[r2SCAN+rVV10] α-cristobalite SiO₂(101) surface with 4.9 single silanol groups per nm², band of the bend of OH bonded to Hf and Si (the lower in wavenumber of 2 such; one mode per cell) at the reacting site before the step Hf-O-H* + ZnEt2 → Hf-O-ZnEt* + C2H6 (earlier: HfCl4 binds at O-H and loses Cl as HCl, then H2O replaces the grafted group's Cl with OH, releasing HCl (three times)), supercell cross-section 1.6 nm² (remark: less sure, as it couples to atoms that were held): share of the named motion in the band = 63 %